- CuAlW2O8 in #3: GW (G0W0@PBEsol) calculated lowest direct bandgap 1.255 eV
- CaAlSiH in #156: HSEsol calculated lowest direct bandgap 1.675 eV
- RuMoN2 in #123: MACE-MPA-0 (machine-learned potential) formation energy per atom 0.31 eV/atom
- CuCoF5 in Pnma: PBE+U formation energy per atom -2.02 eV/atom